formula  symmetry  system  functional  remark  result
hydrogenated amorphous silicon-carbon alloy (a-SiC:H) with 42 at.% H (model composition Si₄₀C₄₄H₆₀)  -  reaction Si-CH3 + CH3OH → Si-OCH3 + CH4 of one molecule with one Si-CH3 bond, at one typical 1.86 Å bond of the attacked SiC4 unit, leaving-group C attached to 3 H and 1 Si, its other bonds at 107°, 113° and 114° to this one  r2SCAN+rVV10  barely checked against measurements; the glass is a bond-switching model; probably about 0.2 eV too low, to judge by coupled cluster on molecules  barrier height ΔE‡ relative to the infinitely separated molecule and glass 2.80 eV; E_act with respect to the molecule's most favorable state next to the bond 2.56 eV
OH-terminated α-cristobalite SiO₂(101) with 4.9 single Si-OH groups per nm²  -  band of the O-H stretch of OH bonded to Si and Zr (one mode per cell) at the reacting site before the step Zr-O-H* + Hf(NMe2)4 → Zr-O-Hf(NMe2)3* + HNMe2 (earlier: ZrCl4 binds at O-H and loses Cl as HCl, then H2O replaces the grafted group's Cl with OH, releasing HCl (three times)), in-plane cell area of 1.6 nm²  DFT-PBEsol  not checked against measurements; rough, from few k-points  in-plane IR intensity per cell (x + y) 160 km/mol
α-gallium mononitride  -  Li_Ga–Fᵢ center, M_tot = 0 μ_B at q = +1, M_tot = 1 μ_B at q = 0  DD-r2SCAN  the same atoms are lower as another defect; the spin is unsure; may be a broken-symmetry spin state; such values missed their lab check  E_em for electron capture at q = +1 (vertical, if radiative) 2.15 eV; Franck-Condon photoionization energy for hole release from charge +1 1.54 eV
first intermediate in the aqueous cleavage of the Ge-Ge bond of GeH2(GeH3)-GeH3 (a cluster model of germanium) by OH⁻  -  no further explicit waters, etchant at 1 mol/L, associative path; at this point: adduct  ωB97M-V/SMD//B3LYP-D4  -  Wiberg bond order (WBO) of the germanium–germanium bond to the leaving group 0.96; q_IAO(central Ge) 0.46 e; IAO charge on the leaving Ge 0.23 e; WBI(Ge–O, new bond) 0.41
gaseous Al2Cl6  -  name: aluminium trichloride dimer  G0W0@ωB97X-D3(BJ)//ωB97X-D3(BJ)  not checked against measurements  binding energy of occupied level 8 counted down from the HOMO, degenerate levels counted once 16.9 eV; binding energy of occupied level 9 counted down from the HOMO, degenerate levels counted once 25.3 eV; binding energy of occupied level 10 counted down from the HOMO, degenerate levels counted once 26.7 eV; binding energy of occupied level 11 counted down from the HOMO, degenerate levels counted once 27.4 eV
SiO₂ on polar-face Al₀.₂₅Ga₀.₇₅N  -  N atom (bonded to 1 Si at 1.80 Å and 3 Ga at 2.00 to 2.02 Å; 3.3 Å from the defect's centre; 0.5 Å into the Al0.25Ga0.75N from the interface at the N face (000-1) of Al0.25Ga0.75N) at an N dangling bond (backed by two Al and one Ga) with O in place of the N (charge 0; 1.0 Å into the Al0.25Ga0.75N from the interface at the N face (000-1) of Al0.25Ga0.75N) in a stack  HSE06 ΔSCF  atoms' shifts narrowly missed their lab check; one small model of the interface  N 1s XPS peak shift towards higher binding energy from the mean peak position inside defect-free Al₀.₂₅Ga₀.₇₅N 1.03 eV
ScAl  Pm3̄m, no. 221  -  DFT-r2SCAN  -  bulk modulus B 81 GPa
N-adsorbed Ag(111) (θ = 10.4 N/nm², initially adsorbate-free surface)  -  reaction N(g) → N(surface), surface area of 0.86 nm² per cell  r2SCAN+rVV10  this method missed its lab check; a rebuilt layer, which a real surface needn't reach  average reaction energy from zero to this coverage -2.31 eV
amorphous GaZnO_x (Ga/Zn = 1/1)  -  Zn atom (bonded to 4 O; 3.06 Å from the defect) at interstitial H (charge -1; as a hydroxyl; nearest metals Zn at 2.5 Å, Ga at 2.5 Å, Zn at 2.5 Å, Ga at 2.6 Å and Ga at 3.0 Å)  HSE06 on r2SCAN geometries  such values missed their lab check; a learned potential made the glass; metals trap two of the electrons; includes a lasting rearrangement of the glass  ⁶⁷Zn C_Q -4.8 MHz
gas-phase ion-pair formation e⁻ + Hf(SiCl3)(NMe2)3 → Hf(SiCl3)(NMe2)2⁺ (rearranged) + NMe2⁻ + e⁻  -  -  PBE0-D3(BJ)//ωB97X-D3(BJ)  not checked against measurements  thermodynamic threshold energy at 0 K 8.99 eV
MgZnO₂(Pmc21):Nb_Zn 6.25%, 1.3×10²¹ cm⁻³  -  non-SOC calculation, ordered alloy host at its undoped r2SCAN lattice constants, periodic neutral impurity array  DFT-r2SCAN  not checked against measurements  total spin moment per impurity 2.02 μB; spin magnetic moment at the Nb site 1.48 μB; magnetic moment on the nearest neighbors of Nb 0.12 μB
Mo₃Al  Pm3̄n, no. 223  point defect Sn_Al, element-rich limits at μ_i = μ_i(pure element) or where a vacancy formation energy reaches zero, other compounds neglected  PBEsol on r2SCAN geometries  not checked against measurements  defect formation energy of dissolved Sn, Mo-rich chemical potentials, bulk Sn reference 0.12 eV; defect formation energy of dissolved Sn, Al-rich chemical potentials, bulk Sn reference 1.08 eV
hydroxyl-covered (0001) face of alpha-Al₂O₃ bearing 15.3 bridged OH groups per square nanometre  -  F atom (in a molecule with no bond to the surface; bonded to Cl; accepting 2 H bonds from O; one of 2 alike) of intact adsorbed ClF3, areal coverage of 0.73 per square nanometer  r2SCAN on r2SCAN+rVV10 geometries  less sure, as electrons probably drifted into a level that the hole pulls down  Bader charge of F with the core hole (hole charge included) 0.04 e; screening electrons gained by the adsorbate with the core hole (Bader count, which overstates charge transfer) 0.27
CCCH₂CHC(O)O* + O* -> CCCH₂CC(O)O* + OH* on Ir (100)  -  -  rev-vdW-DF2  this method missed its lab check  E_act vs. separately adsorbed reactants 1.25 eV
wurtzite zinc monoxide  P6₃mc, no. 186  point defect Pt_Zn, charge -1, spin 1/2, about Cs symmetry, nucleus: O with 3 Zn at 1.95 Å and 1 Pt at 2.29 Å, 2.29 Å from the atom with the most spin  DFT-HSE06  -  isotropic ¹⁷O hyperfine constant A_iso -108 MHz; ¹⁷O dipolar hyperfine coupling T (A∥ = a_iso + 2T) -21.7 MHz; ¹⁷O quadrupole coupling constant -2.13 MHz; nuclear quadrupole coupling asymmetry η 0.45; Voronoi atomic spin population ρ 0.135 electrons; site-projected net spin of s character (PAW sphere) 0.013 electrons
excess Co atom in non-crystalline GeO₂  -  q = 0, ensemble mean over amorphous models, lowest-energy site in each  PBEsol on r2SCAN geometries  not checked against measurements; a learned potential made the glass  solution energy referenced to bulk Co 1.67 eV; solution energy referenced to the isolated Co atom -4.15 eV
H replacing one Si atom at a depth of 3.1 Å in Ni-terminated δ-Ni₂Si(100)  -  b < a < c setting, H off-centre in the vacancy, vacancy formation included  BEEF-vdW on rescaled rev-vdW-DF2 geometries  the same calculation in rev-vdW-DF2 missed its lab check on pure metals; the clean slab may be magnetic  E_f(H_Si) with μ_H = ½ E(H₂, g) and μ_Si from bulk Si 2.37 eV
wurtzite AlN  P63mc  O on N's site next to Y on Al's site, charge 0, spin 1/2, about C1 symmetry, nucleus: O with 3 Al at 1.83 to 2.01 Å and 1 Y at 2.22 Å, part of the defect, 2.01 Å from the atom with the most spin  DFT-HSE06  this charge is never the stable one  isotropic ¹⁷O hyperfine constant A_iso -90.8 MHz; ¹⁷O dipolar hyperfine coupling T (A∥ = a_iso + 2T) -8.00 MHz; ¹⁷O quadrupole coupling constant 2.65 MHz; nuclear quadrupole coupling asymmetry η 0.56; Voronoi atomic spin population ρ 0.080 electrons; site-projected net spin of s character (PAW sphere) 0.009 electrons
monoclinic zirconium(IV) oxide  -  Ge_Zr–Nb_Zr center, defect charge of +1  DFT-r2SCAN  -  Q_O (Bader, single atom at r = 1.0 Å from the defect centre) -1.27 e; Q_O (Bader, single atom at r = 1.7 Å from the defect centre) -1.22 e; Q_O (Bader, single atom at r = 2.3 Å from the defect centre) -1.32 e; Q_O (Bader, single atom at r = 2.5 Å from the defect centre) -1.23 e; Q_O (Bader, single atom at r = 2.6 Å from the defect centre) -1.33 e; Q_O (Bader, single atom at r = 2.9 Å from the defect centre) -1.33 e
loss of one H atom from adsorbed Ru(C₂H₅)Cl₃ to the Al/Ru-terminated RuAl(110) surface, leaving Ru(C₂H₄)Cl₃* and H*  -  -  rev-vdW-DF2  -  breaking C-H bond distance at the TS 1.57 Å; imaginary frequency of the transition state (magnitude, rigid slab) 799 1/cm; net Bader charge of the adsorbate at the transition state -1.94 e; zero-point vibrational energy correction to the forward reaction barrier -0.18 eV
conversion of adsorbed Ta(N(CH₃)₂)4(NH₃) into adsorbed Ta(N(CH₃)₂)4(NH₂) plus adsorbed H on the N-terminated (101̄1) surface of ε-TaN  -  -  RPBE//rev-vdW-DF2  this method puts whole depositions too far uphill  ΔE of reaction with adsorbates at infinite separation -1.49 eV
clean (111) surface of platinum  -  surface Pt atom (bonded to 9 Pt, and to Mo of the adsorbate; 0.2 Å above the adsorbate-free surface's top heavy atom) beside the adsorbed product of the step MoF6 → MoF5* + F*, areal coverage of 0.94 per square nanometer  r2SCAN on r2SCAN+rVV10 geometries  the program warned about the relaxation's electronic state; the product may have lower forms  initial-state Bader charge of Pt (no core hole) -0.22 e; Bader charge of Pt with the core hole (hole charge included) -0.16 e
zinc-blende indium monophosphide  -  point defect Ag_In, M_tot = 2 μ_B at q = 0, M_tot = 1 μ_B at q = -1  HISS  from an extrapolated curve; such barriers missed their lab check, and real ones can be far lower  electron capture barrier E_b (classical, CCD, initial charge state q = 0) 1.61 eV; hole capture barrier E_b (classical, CCD, initial charge state q = -1) 0.17 eV
Ag_1 on Au(100)  -  -  transition-state theory on r2SCAN+rVV10  this method missed its lab check on barriers  single-path hopping rate in the most favourable direction at 25 °C 150 s⁻¹; single-path hopping rate in the most favourable direction at 100 °C 17000 s⁻¹; single-path hopping rate in the most favourable direction at 250 °C 3.8e+06 s⁻¹; single-path hopping rate in the most favourable direction at 400 °C 7.7e+07 s⁻¹